Simulation summary

When thermal ALD of molybdenum films on Mo(111) by sequential exposures to Mo(N(CH3)2)4 and H2 (doses: 10 Pa for 2 s then 100 Pa for 10 s, with 5 s purges) is calculated with a mean-field microkinetic model on rev-vdW-DF2 (worse than guessing on published processes) (remark: this model missed its lab check; the model has no sink for the precursor's carbon, so any that stays limits growth; saturation is unsure, as dense layers rebuild the surface; self-limited growth, with solid MoC favoured), the net growth per cycle of molybdenum at a deposition temperature of 300 °C is 0.21 atoms/nm².
When thermal ALD of Mo5Si3 from MoH2Cp2 first and SiH2I2 second, on an Si-terminated Mo5Si3(110) surface (doses: 10 Pa for 2 s then 100 Pa for 10 s, with 5 s purges) is calculated with a mean-field microkinetic model on rev-vdW-DF2 (worse than guessing on published processes) (remark: this model missed its lab check; the model has no sink for the precursor's carbon, so any that stays limits growth; some by-products' volatility is assumed; no growth of Mo5Si3; that may be false, as this functional puts deposition too far uphill), the net growth per cycle of molybdenum at a deposition temperature of 100 °C is 0.00 atoms/nm² and the net growth per cycle of silicon at a deposition temperature of 100 °C is 0.00 atoms/nm².
We ran a mean-field microkinetic model on optB88-vdW//rev-vdW-DF2 (worse than guessing on published processes) on thermal ALD of MoSi2 with MoCl4 precursor followed by SiH3Cl co-reactant on MoSi2(10-11) (hexagonal phase, Si termination) (doses: 10 Pa for 2 s then 100 Pa for 10 s, with 5 s purges) (remark: this model missed its lab check; some by-products' volatility is assumed; saturation is unsure, as dense layers rebuild the surface; self-limited growth, off the film's composition) and found that its net growth per cycle of molybdenum at a deposition temperature of 200 °C is 2.2 atoms/nm² and its net growth per cycle of silicon at a deposition temperature of 200 °C is 1.9 atoms/nm².